First-principles data

At the PBE level, the NbTi3N4 (100) surface in I4/mmm, #139 (10.7 Å film) shows a specific surface energy of 1.18 J/m2.

At the PBE level, the SnGeO4 (100) surface in Cmmm, #65 (13.1 Å film) shows a specific surface energy of 0.94 J/m2.

At the revTPSS level, the wurtzite magnesium selenide (11-20) surface (4.2 Å film) (remark: doubtful: it includes the strain energy of another functional's geometry) shows a specific surface energy of 0.41 J/m2.

At the PBEsol+D3(BJ) level, the (11-20) surface of wurtzite AlP in P63mc (7.8 Å film) (remark: doubtful: it includes the strain energy of another functional's geometry) shows a specific surface energy of 1.14 J/m2.

According to revPBE, the alpha-manganese monosulfide (001) surface (20.4 Å film) (remark: not the ground state; doubtful: it includes the strain energy of another functional's geometry) has a specific surface energy of 0.20 J/m2.

According to WC, the Ga5P2As3 (100) surface in Imm2, #44 (5.9 Å film) (remark: doubtful: it includes the strain energy of another functional's geometry) has a specific surface energy of 0.82 J/m2.

At the PET-MAD-S 1.6 (machine-learned potential) level, the sodium yttrium chloride (11-20) surface in R-3, #148 (14.1 Å film) shows a specific surface energy of 0.31 J/m2.

At the r2SCAN level, the (010) surface plane of brookite (titania) (13.9 Å film) (remark: doubtful: it includes the strain energy of another functional's geometry) shows a specific surface energy of 1.12 J/m2. Measurements on TiO2 (brookite, Pbca) find a mean surface energy of 1 J/m² (calorimetry).

According to LDA, the Ta2AsP (010) surface in Imm2, #44 (5.1 Å film) (remark: doubtful: it includes the strain energy of another functional's geometry) has a specific surface energy of 3.02 J/m2.

At the MEAM (force field) level, the Cu3Ni (110) surface in Pmmm, #47 (4.2 Å film) shows a specific surface energy of 1.23 J/m2.

At the LDA level, the Al2Mg (0001) surface in P-3m1, #164 (14.3 Å film) (remark: doubtful: it includes the strain energy of another functional's geometry) shows a specific surface energy of 1.09 J/m2.

At the SevenNet-l3i5 (machine-learned potential) level, the Ti4ZrN5 (001) surface in Immm, #71 (15.2 Å film) shows a specific surface energy of 2.54 J/m2.